compound & symmetry & system & functional & remark & result \\
\hline
elementary step Co(CH$_{2}$CHCH$_{2}$)(CO)$_{3}$* → Co(CO)$_{3}$* + CH$_{2}$CHCH$_{2}$* on CoSi(100) (Co/Si termination) precovered with 15.4 H per nm² & - & lateral cell area: 1.56 nm² & optB88-vdW//rev-vdW-DF2 & the same calculation in rev-vdW-DF2 missed its lab check on clean surfaces' barriers; an adsorbed state may be short-lived; DFT didn't follow the whole path & energy barrier for the surface reaction from the adsorbed initial state 0.70 eV \\
Ti-doped antipolar orthorhombic Pbca Hf$_{0.5}$Zr$_{0.5}$O$_{2}$ with 12.5% of the cation sites occupied by Ti & - & epitaxially strained to the (111) plane of the polar phase at +2% biaxial strain, in its own lowest-energy orientation, single Hf$_{14}$Zr$_{14}$Ti$_{4}$O$_{64}$ SQS & r2SCAN+rVV10 & - & effective CN of Ti 6.3; mean bond length around Ti 2.050 Å; effective CN of Hf 6.8; mean bond length around Hf 2.145 Å; effective CN of Zr 6.8; mean bond length around Zr 2.158 Å \\
YF$_{3}$(010) facet & - & reaction YI2* + F* + SiI4(g) → YI3* + SiFI3(g) at a top Y atom (originally bonded to 8 F), A = 1.66 nm² per surface cell & r2SCAN+rVV10 & not checked against measurements & reaction energy of ligand uptake -0.32 eV \\
cubic TiC & Fm$\bar{3}$m & interstitial iodine (I$_{\mathrm{i}}$), minimum-energy configuration, I_C plus kicked-out C, I coordination 6 Ti + 13 C, off-lattice host C, μ_I from HI (reactant) and H$_{2}$ (product) & RPBE on rescaled r2SCAN geometries & not checked against measurements; the small cell strains the interstitial, raising its energy & solution energy without ZPE correction 9.45 eV; E$_{sol}$ incl. r2SCAN ZPE 9.49 eV \\